First-principles data

rMS-RPBEl run on Sr2InAuN2 (#99) (remark: doubtful: it includes the strain energy of another functional's geometry) finished: ΔE_mix vs. P4/nmm SrInN and P4/nmm SrAuN = -45.05 meV/atom
rMS-RPBEl run on Sr4InAu3N4 (#107) (remark: doubtful: it includes the strain energy of another functional's geometry) finished: ΔE_mix vs. P4/nmm SrInN and P4/nmm SrAuN = -16.10 meV/atom